Computed values

monoclinic Sc$_2$Nb$_2$N$_5$H [#5], (1 0 3) facet by r2SCAN → surface energy 1.30 J/m2
tetragonal AgAl$_5$Te$_8$ [#111] by r²SCAN+rVV10 → density 4.81 g/cm³, energy above competing phases 9 meV/atom, cohesive energy 3.46 eV/atom